Computed values

Within hybrid DFT (HSE06), a Mg4ScSe5(100) slab (space group I4/mmm) (7.7 Å film) (remark: doubtful: it includes the strain energy of another functional's geometry) is found to have a surface formation energy of 0.73 J m-2. Within OFR2, a neutral aluminum antisite on the tungsten site (AlW) in WRu4Al3 (space group I4/mmm) (32-atom cell) is found to have a D(E) averaged from about 0.4 eV below to about 0.4 eV above EF of 0.488 states/eV per atom. a MoPt5(010) slab (space group Cmmm) (11.8 Å film) was studied in DFT (r2SCAN), where its surface formation energy equals 1.79 J m-2. Arsenic-site tin (SnAs) (site 4 of 4) in In3GaAs4 (space group Pm) (1 in 16) was studied in hybrid DFT (HSE06), where its computed energy gap between occupied and unoccupied states equals 0.000 eV. Within DFT (r2SCAN), the (110) surface of Au5In (space group P2/m) (5.7 Å film) (remark: doubtful: the cells may differ in a second way, such as a distortion that only some of them made, so their differences needn't come from the stated change) is found to have a mean nearest-neighbour distance of 2.698 Å, a film thickness t from the outermost nuclear positions of 4.170 Å and a shortest nearest-neighbor distance of 2.691 Å. A neutral vacant tellurium site (VTe) (site 1 of 2) in HgZnTe2 (space group Pna2_1) (32-atom cell) was studied in hybrid DFT (HSE06), where its computed maximum gap around the Fermi energy equals 1.428 eV and its computed energy gap between occupied and unoccupied states equals 1.428 eV. calcium pyrovanadate (space group C2/m) was studied in HSE06+BSE, where its binding energy of the first direct exciton equals 2.321 eV, its excitation energy of the lowest-lying bright excitonic state equals 3.208 eV and its n(589 nm) with excitonic effects equals 1.967. Within vdW-DF-cx, LaYAsSb (space group R3m) (remark: doubtful: it includes the strain energy of another functional's geometry) is found to have an E_f of -1.39 eV atom⁻¹.